Simulation summary

CuIn2AsSe2 (I-4m2), +3% biaxial strain in the (001) plane by MS2 -> calculated electronic band gap 0.00 eV
TiAg2 (No. 191) by rSCAN -> atomic volume 16.9 Å^3/atom